DFT results

Task: estimate the PET-OMAD-S (machine-learned potential) result for the (100) surface of InGa2As3 (I-4m2) (4.2 Å film).
Answer: surface energy σ 0.51 J/m²

Q: What does PET-OMat-S (machine-learned potential) give for TiTaGe2Si2 (100) (C2, monoclinic) (4.3 Å thick film)?
A: The surface energy σ is 1.38 J/m².

Q: What does r2SCAN+D3(BJ)-ATM give for tetragonal KNbO3?
A: The computed largest energy gap near the Fermi level is 2.009 eV and the computed energy separation between the highest filled and lowest empty states is 2.009 eV.

Q: What does DFT (r2SCAN) give for Mn substituting for Zn in MgZn2O3 (Imm2) (25% Mn)?
A: The length of lattice vector a is 3.249 Å, the b lattice parameter is 9.731 Å, the cell length c is 4.575 Å, the average distance from the impurity site to the 4 nearest atoms is 2.040 Å and the change in average atomic volume is 1.859 %.

Q: What does DFT (PBE) give for a neutral tin-site vacancy in SnSi2O6 (C2, monoclinic) (36-atom supercell)?
A: The net spin magnetization integrated over the cell is 4.001 Bohr magnetons and the highest spin magnetic moment among all atomic sites is 0.672 Bohr magnetons.

Task: estimate the DFT (PBEsol) result for brookite TiO2 (010) (13.8 Å thick film).
Answer: E_vac − E_CBM 5.51 eV
Experiment gives TiO2 (phase not stated) an electron affinity of 3.9 eV.

Q: What does DFT (PBEsol) give for CdHg2Te3 (010) (Imm2, orthorhombic) (20.7 Å thick film)?
A: The mean nearest-neighbor separation is 2.789 Å, the slab thickness between the outermost nuclei is 18.79 Å and the shortest nearest-neighbor distance is 2.760 Å.

Q: What does PET-OMat-S (machine-learned potential) give for Mg4PdZn (C2/m, monoclinic)?
A: The formation energy per atom is -0.30 eV/atom.

Q: What does DFT (r2SCAN) give for MnS2 (001) (Pa-3, cubic) (10.9 Å thick film)?
A: The work function is 4.64 eV.

Task: estimate the GLLB-SC result for Sn3Ge6Se4S2Te3 (Cm, monoclinic) (remark: doubtful).
Answer: conduction-band effective mass 0.26 m₀

Q: What does LAK give for dhcp Al (remark: doubtful)?
A: The electronic density of states near the Fermi level (within about 0.4 eV) is 0.392 states/eV per atom.

Q: What does PET-OMat-S (machine-learned potential) give for Ni2AlBi (Pmn2_1, orthorhombic) (remark: without LO-TO splitting)?
A: The top zone-centre optical mode is 312 1/cm.